Crystal	Symmetry	System	Theory	net magnetization [μB/atom]
tungsten iron carbide (W<sub>2</sub>Fe<sub>21</sub>C<sub>6</sub>)	#225	-	DFT (PBE)	1.2
VSn<sub>2</sub> intermetallic	#181	ε = +3.6% along [0001], all other strain components zero	DFT (PBE)	0.3